Calculations on neutral V_Zn (site 2 of 3) in ScAu4Zn3 (P4/mmm) (simulation box of 32 atoms) with HISS yield a DOS within ~0.4 eV of E_F of 0.264 states/eV per atom. With DFT-r2SCAN, we obtain for neutral V_Ca (site 1 of 2) in Ca4MgSe5 (R-3m) (vs. pure elements, 30 atoms/cell) an E_form of 7.30 eV. With HISS, we obtain for a slab model of the (110) surface of MgTiZn2 (around 9 Å in thickness) a calculated electronic band gap of 0.00 eV. With r2SCAN+D3(BJ), we obtain for a two-dimensional crystal of HBiSe2O6 (Cmc2_1) (3 ML) (remark: doubtful: the cell may not be fully relaxed) an ionisation energy of 5.54 eV.